First-principles data

r2SCAN meta-GGA run on BaIrP [#198], dilute N_P (remark: with a chemical potential of -2.54 eV for the replaced atom) finished: solution energy referenced to the solute's elemental chemical potential = 0.67 eV
r2SCAN meta-GGA run on MnFe₆Ga₆ [#71], dilute Cu solute (remark: it replaces Fe; with a chemical potential of -0.17 eV for the replaced atom) finished: solution energy referenced to the solute's elemental chemical potential = 0.38 eV
r2SCAN meta-GGA run on ThSi2-type YSi2 [I41/amd], dilute Ge solute (remark: it replaces Si; with a chemical potential of 0.0 eV for the replaced atom) finished: solution energy referenced to the solute's elemental chemical potential = 0.12 eV
r2SCAN meta-GGA run on CuAl2-type iron hemiboride, dilute vanadium-for-Fe substitution (remark: with a chemical potential of -0.19 eV for the replaced atom) finished: solution energy referenced to the solute's elemental chemical potential = -0.27 eV
r2SCAN meta-GGA run on HfTi₃N₄ [#221], dilute Cu solute (remark: it replaces Ti; with a chemical potential of -2.13 eV for the replaced atom) finished: solution energy referenced to the solute's elemental chemical potential = 1.91 eV
r2SCAN meta-GGA run on YNi₄As₂ [#136], dilute Mn solute (remark: it replaces Ni; with a chemical potential of 0.0 eV for the replaced atom) finished: solution energy referenced to the solute's elemental chemical potential = -0.12 eV
r2SCAN meta-GGA run on 3C-SrIrO₃, dilute Mn solute (remark: it replaces Ir; with a chemical potential of 0.0 eV for the replaced atom) finished: solution energy referenced to the solute's elemental chemical potential = -3.89 eV
r2SCAN+rVV10 run on Bi3Se4 [R-3m], dilute Al solute (remark: it replaces Bi; with a chemical potential of 0.0 eV for the replaced atom) finished: solution energy referenced to the solute's elemental chemical potential = -0.71 eV
r2SCAN meta-GGA run on CaPdIn [Pnma], dilute La solute (remark: it replaces Ca; with a chemical potential of -1.05 eV for the replaced atom) finished: solution energy referenced to the solute's elemental chemical potential = -1.40 eV
r2SCAN meta-GGA run on YMgAg [P-62m], dilute Ga solute (remark: it replaces Ag; with a chemical potential of -0.63 eV for the replaced atom) finished: solution energy referenced to the solute's elemental chemical potential = -1.55 eV
r2SCAN meta-GGA run on θ-CuAl2 [I4/mcm], dilute In solute (remark: it replaces Al; with a chemical potential of 0.0 eV for the replaced atom) finished: solution energy referenced to the solute's elemental chemical potential = 0.66 eV
r2SCAN meta-GGA run on Hf₅C₄N [#71], dilute Si solute (remark: it replaces C; with a chemical potential of -1.92 eV for the replaced atom) finished: solution energy referenced to the solute's elemental chemical potential = 1.77 eV
r2SCAN meta-GGA run on WC-type molybdenum mononitride [#187], dilute Ir solute (remark: it replaces Mo; with a chemical potential of 0.0 eV for the replaced atom) finished: solution energy referenced to the solute's elemental chemical potential = 2.78 eV
r2SCAN meta-GGA run on L12 titanium trialuminide [#221], dilute Fe solute (remark: it replaces Al; with a chemical potential of -0.22 eV for the replaced atom) finished: solution energy referenced to the solute's elemental chemical potential = -0.65 eV
r2SCAN meta-GGA run on Ti2AlC MAX phase [P63/mmc], dilute Ag solute (remark: it replaces Al; with a chemical potential of -0.83 eV for the replaced atom) finished: solution energy referenced to the solute's elemental chemical potential = 0.57 eV
r2SCAN meta-GGA run on hexagonal WC [P-6m2], dilute Ru solute (remark: it replaces W; with a chemical potential of -0.35 eV for the replaced atom) finished: solution energy referenced to the solute's elemental chemical potential = 0.83 eV